DFT results

Calculations on HfTa2MoC3 [Cm] with DFT-r2SCAN yield a V/N of 12 A^3/atom.
Calculations on Sc6Ru5 [Immm] with DFT-PBEsol yield a V/N of 17 A^3/atom.